Simulation summary

Within HSE06, Rh_i in Si (defect charge 0, electron spin 1/2, point symmetry close to C_2v) (remark: sensitive to the k-mesh) is found to have a net spin on all the Rh atoms of 0.49 electrons and a net spin on all the Si atoms of 0.51 electrons.
the gas-phase dissociation MoO2Cl(OMe)⁻ → MoO2Cl + OCH3⁻ was studied in ωB97M-V//ωB97X-D3(BJ) (remark: not checked against measurements), where its dissociation energy at 0 K equals 4.66 eV.
Si_i in indium arsenide InAs (N_defect = 1e20 cm^-3, charge state +2, free-carrier scattering omitted) was studied in HSE06 (partly with r²SCAN force constants) + T-matrix and Boltzmann transport (remark: the same calculation in r2SCAN missed its lab check on dopants that give free carriers; the defect's scattering is probably a little low), where its lattice thermal conductivity at 300 K (with only the defect's force-constant change, as if it had no mass) equals 17.9 W/(m K).
an AbA-BaB-stacked antiparallel bilayer with MoSe2 on top of WSe2 (stacking labeled bottom to top, anions in uppercase, strained to a common lattice constant, applied out-of-plane field D/ε0, positive upward, fixed atomic positions) was studied in r²SCAN+rVV10 (remark: not checked against measurements), where its out-of-plane electronic polarizability per area over ε0 (slope of the potential step against the field) equals 11.10 Å.
A C atom (bonded to H, O and 2 C) of intact adsorbed iPrOH on amorphous HfO2 surface with OH at an areal density of 6.7 nm⁻² (adsorption density 0.84 nm⁻²) was studied in PBEsol ΔSCF on r²SCAN+rVV10 geometries (remark: not checked against measurements; one small patch, and a learned potential made the glass), where its core-level C 1s binding-energy shift (relative to C bonded to H, O and 2 C in gaseous iPrOH) equals -1.01 eV.
Ti on C's site in 4H-SiC (space group P63mc) (4H polytype, hexagonal (h) C site, charge +2, Ti relaxed off the site, like an interstitial beside a vacancy, no free-carrier scattering, 1e20 defects/cm³, 300 K, relaxation-time approximation) was studied in HSE06 (partly with r²SCAN force constants) + T-matrix and Boltzmann transport (remark: the same calculation in r2SCAN missed its lab check on dopants that give free carriers; the defect's scattering is probably a little low; from a small supercell, whose images affect the defect strongly), where its phonon frequency (below which 50% of the heat is carried) equals 2.4 THz and its phonon mean free path (below which 50% of the heat is carried) equals 2300 nm.
Within ωB97M-V//ωB97X-D3(BJ), gaseous OsO3 (name: osmium trioxide) (remark: not checked against measurements) is found to have an adiabatic ionization energy of 11.37 eV and an adiabatic electron affinity of 2.51 eV.
Within optB88-vdW//rev-vdW-DF2, the (10-10) surface of TaSi2 (space group P6422) (outer planes as cut: Ta2/Si/Si2/Ta at depths of 0.0/0.8/1.4/2.1 Å) (remark: not checked against measurements) is found to have a surface energy (at mid-range chemical potentials) of 3.1 J/m2.